DFT results

rocksalt RbF [Fm$\bar{3}$m] / HSEsol+SOC / computed band gap 7.58 eV; vs experiment: band gap = 10.0 eV (cubic NaCl)
AlGa$_{2}$PAs$_{2}$ [P3m1], uniaxial strain ∥ [0001]: -2.4% / GLLB-SC / computed band gap 1.41 eV
TiCaO$_{3}$ [R3m] / DFT-r2SCAN / computed band gap 2.82 eV; vs experiment: TiCaO3 (Pnma): band gap = 3.5 eV (powder)
GaAl$_{5}$N$_{6}$ [P31m] / HSE06@PBE / computed band gap 5.13 eV